Computed values

The reaction Si-H + HF → Si-F + H2 of one molecule with one Si-H bond in hydrogenated amorphous silicon, with 10% H (modelled as H12Si108) (at one 1.49 Å bond picked for a low transition state, with the attacked Si bonded to H at 1.49, H at 1.49, Si at 2.30 and Si at 2.30 Å, and the leaving H to Si at 1.49 Å, the 2nd of 2 such, with the molecule beside it, before it reacts) was studied in r2SCAN+rVV10 (remark: a learned potential made the glass), where its distance from the attacked Si to the leaving H equals 1.49 Å, its distance from the attacked Si to the molecule's F equals 4.68 Å, its distance from the molecule's F to the transferred H equals 0.94 Å and its distance from the leaving H to the transferred H equals 3.85 Å.